Calculated properties

We ran rev-vdW-DF2 on the reaction BHOC(CF3)(CHC(CF3)(O))* → BOC(CF3)(CHC(CF3)(O))* + H* on Ir(111) (remark: this method missed its lab check; the barrier may be too low, as DFT didn't follow the whole path) and found that its energy barrier for the surface reaction from the adsorbed initial state is 0.21 eV. When the reaction Al(CH3)Cl* → AlCl* + CH3* on Mo(110) is calculated with r2SCAN+rVV10//rev-vdW-DF2 (remark: the same calculation in rev-vdW-DF2 missed its lab check; a pose with a barely broken bond is lower), the energy barrier for the surface reaction from the adsorbed initial state is 0.28 eV. When dissociation of adsorbed N2H4 into 2 adsorbed NH2 on Rh(111) at a Cl precoverage of 4.0 nm⁻² (1.01 nm² surface supercell) is calculated with RPBE//rev-vdW-DF2, the energy barrier for the surface reaction from the adsorbed initial state is 0.48 eV, the reverse activation barrier from the separately adsorbed products is 1.39 eV and the ΔEa,app (covered − clean), with gas-phase reference states is 0.16 eV. When decomposition of adsorbed Ru(CO)3 to adsorbed Ru(CO)2 and adsorbed CO on the Ru(10-11) surface is calculated with r2SCAN+rVV10//rev-vdW-DF2 (remark: the same calculation in rev-vdW-DF2 missed its lab check; a ligand is bound by another atom than usual; the barrier may be too low, as DFT didn't follow the whole path; an earlier saddle may be higher), the energy barrier for the surface reaction from the adsorbed initial state is 0.02 eV. When SiH2OH* → SiHOH* + H* on the Si-terminated tetragonal MoSi2(112) surface is calculated with r2SCAN+rVV10//rev-vdW-DF2 (remark: the same calculation in rev-vdW-DF2 missed its lab check; the barrier may be too low, as DFT didn't follow the whole path), the energy barrier for the surface reaction from the adsorbed initial state is 0.74 eV. When the reaction CH3Br* → CH3* + Br* on Si-terminated C49-TiSi2(021) (axes a < c < b) is calculated with RPBE//rev-vdW-DF2 (remark: the reactant is unbound in this method, so this means little), the energy barrier for the surface reaction from the adsorbed initial state is 0.63 eV.